## Li6Au2IBr3 in C2
r²SCAN+D4 results
mean electron mass: 0.52 m_e

## rhombohedral Zn4AgAu3 in #166, at 20 GPa
MACE-MPA-0 (machine-learned potential) results
lowest optical phonon at the zone centre (negative if imaginary): 60.45 cm⁻¹

## tetragonal RbCsSe in #131
GGA-PBEsol results
elastic Debye temperature: 117.0 K

## orthorhombic Al2Ga3P3Sb2 in #44
r²SCAN+D3(BJ) results
energy of formation: -0.4 eV/atom